DFT results

formula & space group & lab value & method & remark & result \\
\hline
cubic perovskite NdCoO₃ & - & a = 3.777 Å (perovskite); NdCoO3 (perovskite, Pnma): density 7.738 g/cm³ (from unit-cell volume) & PBE & not the ground state & mass density 7.643 g/cm3; average nearest-neighbor distance 2.054 angstrom; unit-cell edge length a 3.793 angstrom; average of the 6 shortest interatomic distances from the Co site 1.897 angstrom \\
Hf₃ZrO₈ & P1̄ & - & PBE & - & conduction-band effective mass 0.92 m_e \\